First-principles data

crystal & space group & system & method & result \\
\hline
TiTaNbMo3 & Cmm2 & - & r²SCAN & mean density of states in a window of roughly ±0.2 eV centred on EF 0.914 states/eV per atom; orientationally averaged unscreened plasma frequency 6.488 eV; directionally averaged resistivity–mean free path product 7.259 10⁻¹⁶ Ω m² \\
Sc2CuGa3 & P3m1 & - & HSE06 & mean density of states in a window of roughly ±0.2 eV centred on EF 0.164 states/eV per atom; Voigt–Reuss–Hill shear modulus 70.64 GPa; aggregate Young's modulus Y (VRH) 168.4 GPa; second-order elastic constant C11 193.4 GPa; second-order elastic constant C12 63.01 GPa; second-order elastic constant C13 40.90 GPa \\
ScGe & Cmcm & +4.5% shear strain between [001] and [100] & HSE06 & mean density of states in a window of roughly ±0.2 eV centred on EF 0.391 states/eV per atom; mean magnitude of the group velocity on the Fermi surface 5.808 10⁵ m/s; strain-induced change in total energy 12.77 meV/atom; τ_shear 4.800 GPa \\
Ag2BC2 & I4/mmm & - & optB88-vdW & mean density of states in a window of roughly ±0.2 eV centred on EF 0.383 states/eV per atom \\
PtAg5 & P-6m2 & - & HSE12s & mean density of states in a window of roughly ±0.2 eV centred on EF 0.253 states/eV per atom \\
YRh4P3 & P4/mmm & on the lattice of CaRh4P3 & PBEsol & mean density of states in a window of roughly ±0.2 eV centred on EF 0.447 states/eV per atom \\
Re2S2SeTe & P3m1 & - & TM & mean density of states in a window of roughly ±0.2 eV centred on EF 0.702 states/eV per atom \\
Hf3Ru2Pd & P4/mmm & - & r2SCAN+rVV10 & mean density of states in a window of roughly ±0.2 eV centred on EF 0.565 states/eV per atom \\
AlZr & P-3m1 & - & PBEsol & mean density of states in a window of roughly ±0.2 eV centred on EF 0.763 states/eV per atom; mean magnitude of the group velocity on the Fermi surface 4.060 10⁵ m/s; orientationally averaged unscreened plasma frequency 4.549 eV; bare in-plane plasma frequency ωp,ab 5.212 eV; Drude plasma frequency for light polarized along c 2.784 eV; directionally averaged resistivity–mean free path product 12.24 10⁻¹⁶ Ω m² \\
ordered MoSn1.5Si0.5 & Fmm2 & - & r²SCAN & mean density of states in a window of roughly ±0.2 eV centred on EF 0.378 states/eV per atom \\
Sc3Ru2Zn & P4/mmm & - & optPBE-vdW & mean density of states in a window of roughly ±0.2 eV centred on EF 0.654 states/eV per atom \\
TiCu3 & P4/mmm & - & r²SCAN & mean density of states in a window of roughly ±0.2 eV centred on EF 0.699 states/eV per atom; mean magnitude of the group velocity on the Fermi surface 4.445 10⁵ m/s; orientationally averaged unscreened plasma frequency 5.889 eV; bare in-plane plasma frequency ωp,ab 6.183 eV; Drude plasma frequency for light polarized along c 5.252 eV; directionally averaged resistivity–mean free path product 7.369 10⁻¹⁶ Ω m² \\
MgYCu2 & Fm-3m & - & TM & mean density of states in a window of roughly ±0.2 eV centred on EF 0.792 states/eV per atom; mean magnitude of the group velocity on the Fermi surface 4.455 10⁵ m/s \\
BaMgIn3 & I-4m2 & -0.5% biaxial strain in the (001) plane & HSE06 & mean density of states in a window of roughly ±0.2 eV centred on EF 0.264 states/eV per atom; strain-induced change in total energy 0.332 meV/atom; mean in-plane normal stress in the tension-positive convention -0.399 GPa \\
Ti6SiAs & Pm-3 & - & r²SCAN & mean density of states in a window of roughly ±0.2 eV centred on EF 1.383 states/eV per atom \\
Pt2Zn4AlSi & P-6m2 & - & LDA & mean density of states in a window of roughly ±0.2 eV centred on EF 0.154 states/eV per atom \\